{"compound": "Pt5IrGe2Si", "space_group": "Amm2", "method": "PBEsol", "ρ [g/cm³]": 16.48, "nearest-neighbor distance averaged over all atoms [Å]": 2.447, "unit-cell parameter a [Å]": 3.705, "b-axis lattice constant [Å]": 10.39, "lattice constant c [Å]": 7.022, "Ir-site bond length averaged over the 11 nearest neighbours [Å]": 2.762}
{"compound": "Au2HgSiTe4", "space_group": "I-42m", "method": "r2SCAN", "ρ [g/cm³]": 7.597, "nearest-neighbor distance averaged over all atoms [Å]": 2.644, "unit-cell parameter a [Å]": 6.354, "lattice constant c [Å]": 12.27, "Si-site bond length averaged over the 4 nearest neighbours [Å]": 2.563}